Formula	Symmetry	System	Method	Remark	Surface energy [J/m2]	lab value
GeSiO4	P2_1, monoclinic	(001) slab, 21.1 Å thin film	PBEsol+D3	doubtful: it includes the strain energy of another functional's geometry	1.71	-
hexagonal Na3Sb	P63/mmc	(0001) surface, 19.1 Å film	SCAN	doubtful: it includes the strain energy of another functional's geometry	0.30	-
Al2PAs	R3m, rhombohedral	(11-20) slab, 6.0 Å thin film	PET-OMAD-S+D3(BJ) (machine-learned potential)	-	1.19	-
LiHgTe	Pnma, orthorhombic	(100) slab, 7.8 Å thin film	PBE	doubtful: the cells may differ in a second way, such as a distortion that only some of them made, so their differences needn't come from the stated change	0.39	-
AgCo	R-3m, rhombohedral	(11-20) slab, 4.1 Å thin film	WC	doubtful: it includes the strain energy of another functional's geometry	1.75	-
chalcopyrite GaCuSe2	-	(110) slab, 6.0 Å thin film	SevenNet-l3i5 (machine-learned potential)	-	0.32	-
Ga3As2Sb	Imm2, orthorhombic	(010) slab, 18.8 Å thin film	PBE	-	0.57	-
beta-NaFeO2-type MgSiN2	-	(010) slab, 16.2 Å thin film	PET-OMat-S+D3(BJ) (machine-learned potential)	-	2.44	-
zinc-blende ZnS	F-43m	(110) surface, 11.4 Å film	PBE	doubtful: it includes the strain energy of another functional's geometry	0.41	-
rutile (TiO2)	-	(110) slab, 13.0 Å thin film	PBEsol+U	doubtful: it includes the strain energy of another functional's geometry	0.63	TiO2 (rutile, P42/mnm): mean surface energy = 2.2 J/m² (anhydrous surface)
Sn6CuAu5	P-3m1, trigonal	(10-10) slab, 3.7 Å thin film	SevenNet-l3i5 (machine-learned potential)	-	0.30	-
β-AlLi	-	(110) slab, 15.7 Å thin film	PBE	-	0.73	-